Simulation summary

We ran r²SCAN on ordered Sn0.5Ge0.5Si2C2 [Cm, no. 8] (at 12 GPa) and found that its cell length a is 17.02 Å, its b is 3.185 Å, its lattice parameter c is 4.690 Å, its mass per unit volume is 4.765 g cm⁻³, its average distance from each atom to its closest neighbor is 1.924 Å and its shortest center-to-vertex distance in the Si coordination polyhedron is 1.826 Å.